- HfZr5P6 (space group C2/m), W substituting for Zr (site 3 of 3), 1 in 15: r²SCAN density of states within about 0.4 eV of the Fermi energy 0.499 states/eV per atom
- PtNi4 (space group I4/m), neutral Pt vacancy, 30-atom cell: r²SCAN density of states within about 0.4 eV of the Fermi energy 1.057 states/eV per atom, spin polarization near the Fermi level -70.44 %, cell spin magnetic moment 20.51 μ_B, maximum local spin moment 0.885 μ_B
- AlMn2Ti (space group #123): r²SCAN (remark: doubtful) density of states within about 0.4 eV of the Fermi energy 0.554 states/eV per atom, spin polarization near the Fermi level -31.81 %, maximum local spin moment 2.586 μ_B
- Cu2NiIrSc4 (space group #166), point defect Fe_Ni, sublattice concentration 1/4: HSE06 density of states within about 0.4 eV of the Fermi energy 0.513 states/eV per atom
- hexagonal gallium monotelluride, point defect Ge_Te, sublattice concentration 1/16: rVV10 density of states within about 0.4 eV of the Fermi energy 0.120 states/eV per atom
- Ca2Ru3O8 (space group P1), P substituting for O (site 7 of 8), 1 in 16: PBEsol (remark: doubtful: the moment doesn't fit the electron count, so bands are partly filled on this k-mesh) density of states within about 0.4 eV of the Fermi energy 0.491 states/eV per atom, spin polarization near the Fermi level 4.96 %, cell spin magnetic moment 1.15 μ_B, maximum local spin moment 0.862 μ_B
- AlBa2 (space group #189), point defect Sn_Al (3-fold site), with 11.1% tin: r2SCAN+SOC density of states within about 0.4 eV of the Fermi energy 1.093 states/eV per atom
- Zr12HfMg3 (space group #123), neutral point defect V_Zr (site 2 of 5), supercell of 32 atoms: r²SCAN density of states within about 0.4 eV of the Fermi energy 1.067 states/eV per atom
- Bi2Rh7NiMg10 (space group #139), two solute atoms far from each other: r2SCAN-L density of states within about 0.4 eV of the Fermi energy 0.491 states/eV per atom
- Al6Rh6Si2Ge (space group #148): LDA density of states within about 0.4 eV of the Fermi energy 0.399 states/eV per atom
- In5AuLa (space group #123), point defect Cd_In (12-fold site), sublattice concentration 1/20: HSEsol density of states within about 0.4 eV of the Fermi energy 0.365 states/eV per atom
- AlZnAu2Mg (space group #156), neutral point defect Al_Mg, supercell of 30 atoms: PBEsol density of states within about 0.4 eV of the Fermi energy 0.251 states/eV per atom